Compound  Symmetry  Case  Method  Remark  Result
CaAuAg  No. 44  -  OFR2  -  calculated band gap 0.00 eV
K3Ag3P2  No. 166  -  PET-MAD-S 1.6 (machine-learned potential)  -  volume 26.5 Å³/atom
CaMgTl2Br5Cl  No. 1  -  DFT-PBEsol  doubtful  hole mass (harmonic mean over directions) 1.637 m_e
Ba2STe  P4/mmm  -  DFT-r2SCAN  -  density 4.631 g/cm³; mean distance to the nearest neighbour 3.388 Å; lattice constant a 4.792 Å; lattice constant c 6.782 Å; shortest distance from Ba to another atom 3.388 Å
Ag2Ga2SSe3  No. 5  -  DFT-HSE06  -  volume 24.2 Å³/atom
InAu2Sb  No. 166  -  DFT (LDA)  doubtful: it relaxed to a cell whose proportions differ from the given one's by over 8%  formation energy -0.01 eV/atom
Ti3Pt2PdIn2Al  No. 38  -  DFT-r2SCAN  -  formation energy -0.73 eV/atom
LaHf2Hg3In6  No. 12  -  DFT-PBEsol  -  elastic Debye temperature 207.7 K
CuRh2Pt  No. 119  -  TM  -  volume 13.5 Å³/atom
FrCdI2Cl  No. 123  -  DFT (LDA)  -  density of states within about 0.4 eV of the Fermi level 0.420 states/eV per atom
LaFeAl4Ge2  No. 166  -  SevenNet-l3i5 (machine-learned potential)  -  lowest optical phonon at the zone centre (negative if imaginary) 63.75 cm⁻¹
CoMo3  No. 71  +0.5% uniaxial strain along [001]  r2SCAN+rVV10  -  volume 14.6 Å³/atom